| crystal | symmetry | system | method | remark | result | expt. |
|---|---|---|---|---|---|---|
| Au₂O₃ (gold(III) oxide) | Fdd2 | - | DFT-HSE06 | - | theoretical Eg 2.51 eV | - |
| SrPd4Sb2 | P42/mnm | - | DFT-r2SCAN | - | crystal density 8.91 g/cc; energy relative to the most stable decomposition products 31 meV/atom; energy of cohesion 4.00 eV/atom; electronic density of states at the Fermi level N(EF) 0.46 per eV per atom | - |
| Pt2Ge3 | Pnma | - | r2SCAN+rVV10 | - | formation enthalpy -0.42 eV/atom | - |
| La₃₂GeN₃₁ | Pm-3m | - | DFT-r2SCAN | - | formation enthalpy -1.46 eV/atom | - |
| In₂AuMg₄ | I4/mmm | - | r2SCAN+rVV10 | - | B0 55 GPa | - |
| Tl2TiO3 | Pnma | - | DFT-HSE06 | - | theoretical min. direct gap 2.56 eV; crystal density 6.97 g/cc; energy relative to the most stable decomposition products -67 meV/atom | - |
| ZnCu₂GeTe₃S | Cm | point defect V_S[0] | r2SCAN+rVV10 | - | change in total supercell magnetisation on introducing a vacancy 0.00 Bohr magnetons | - |
| LiGe3SbTe5 | R3m | - | DFT-HSE06 | - | theoretical Eg 1.03 eV | - |
| InCu₂BSe₄ | I-4 | (101) surface plane | band alignment (HSE06, as a correction to r2SCAN+rVV10) | - | band-edge margin for hydrogen production at pH 7 with the HSE06 hybrid functional 0.10 eV; E(O₂/H₂O) − EV (HSE06, pH 7) 0.43 eV; limiting overpotential available for splitting neutral water on the most stable crystal face at the HSE06 level 0.10 eV | - |
| BaGeTeO₆ | P-6c2 | - | r2SCAN+rVV10 | - | formation enthalpy -2.02 eV/atom | - |
| NiY₂Tb | Pnma | - | DFT-r2SCAN | - | formation enthalpy -0.22 eV/atom | - |
| CrB-type NbB | Cmcm | - | r2SCAN, quasi-harmonic to first order | - | r²SCAN orientation-averaged coefficient of linear thermal expansion at 300 K 5.0 ×10⁻⁶ K⁻¹; mean αL (r²SCAN, 300–1000 K) 6.2 ×10⁻⁶ K⁻¹; thermodynamic Gruneisen parameter γth at T = 300 K from the r2SCAN meta-GGA 1.50; constant-volume thermal pressure coefficient at 300 K from the r2SCAN functional 4.01 MPa/K | linear thermal expansion coefficient 12.9 10⁻⁶/K (300 to 1300 K) |
| CuNa₃F₆ | R-3 | (11-20) surface plane | r2SCAN+U+rVV10 | - | surface energy 0.56 J/m2 | - |
| RuAs (ruthenium arsenide) | Pnma | - | DFT-r2SCAN | - | net magnetization 0.00 μ_B/atom | - |
| Ru₂BaO₈ | C2/m | - | r2SCAN+U | - | V/N 16.4 Å³ per atom | - |
| Y2Si2O7 | P21/m | - | HSE06 (on a learned potential's structures, which DFT didn't relax again where its forces were small, with any size correction from that potential's own relaxations, and in HSE06's lattice) | - | hydrogen interstitial migration energy along the most favorable pathway (HSE06) 0.984 eV | - |
| WBa₃N₄ | Pbca | face: (1 0 2) | r2SCAN, with faces that a learned potential relaxed and DFT didn't | - | energy of formation of a 5 nm nanocrystal based on surface slabs optimised with an ML potential instead of DFT -0.997 eV/atom | - |
| Ir2HfIn | I4/mmm | - | DFT-r2SCAN | - | net magnetization 0.00 μ_B/atom | - |
| WC-type ruthenium monoboride | - | (11-22) surface plane | r2SCAN+rVV10 | - | vacuum work function 4.45 eV | - |
| Ru₃CoY₂ | R-3m | - | r2SCAN+rVV10 | - | theoretical Eg 0.00 eV | - |
| Ga₂Zn₃Se₆ | R3 | (10-10) surface plane | DFT-r2SCAN | - | surface energy 0.49 J/m2 | - |
| MgSrBaSi₂O₇ | P2₁ | - | an estimate of Ce³⁺'s light (r2SCAN+U ΔSCF and a learned potential's force constants, scaled to measurement) | - | estimated Ce³⁺ 5d→4f emission energy 3.67 eV | - |
| inverse perovskite SnLa₃N | - | (110) surface plane | DFT-r2SCAN | - | surface energy 0.92 J/m2 | - |
| Na6Cd7S10 | Cm | - | r2SCAN+rVV10 | - | net magnetization 0.00 μ_B/atom | - |
| IrCa₁₆Si₇O₃₂ | Cm | - | DFT-r2SCAN | - | net magnetization 0.05 μ_B/atom | - |
| AlGa₁₅Te₈Se₃₂ | I-4 | (110) surface plane | DFT-r2SCAN | - | surface energy 0.23 J/m2 | - |
| AgIn4AlSe8 | P2 | (121) surface | r2SCAN+rVV10 | may be polar | surface energy 0.50 J/m2 | - |
| Cd₂Rh₃Ni | R-3m | (20-25) surface plane, non-spin-polarized | DFT-r2SCAN | - | vacuum work function 4.45 eV | - |
| Mg18Zn8WO27 | R-3m | - | DFT-r2SCAN | - | crystal density 5.03 g/cc; energy relative to the most stable decomposition products 120 meV/atom; energy of cohesion 4.77 eV/atom; electronic density of states at the Fermi level N(EF) 0.03 per eV per atom | - |
| CdNa₂Ge₂Se₆ | Cc | ion: Ag, by: interstitial, directions: 1 | a learned potential (on structures that it relaxed and DFT didn't) | - | silver interstitial migration energy along the most favorable pathway (machine-learning potential) 0.48 eV | - |
| Lu2PdO4 | Cmce | neutral O vacancy, O-rich | DFT-r2SCAN | - | defect formation energy 2.91 eV | - |
| AgNb2Te4 | Pm | - | r2SCAN+rVV10 | - | specific surface energy of the easiest face in its most favourable termination 0.60 J/m2 | - |